Q: What does r2SCAN give for MnCo3C (Pm-3m)?
A: The Mn-3d N(E_F) per eV per Mn atom is 0.14, the Co-3d N(E_F) per eV per Co atom is 0.49 and the C-2p N(E_F) per eV per C atom is 0.39.

Task: estimate the r2SCAN result for Co2Ni9Zn (P4/mmm).
Answer: Co-3d N(E_F) per eV per Co atom 1.00, Ni-3d N(E_F) per eV per Ni atom 0.64 and Zn-3d N(E_F) per eV per Zn atom 0.014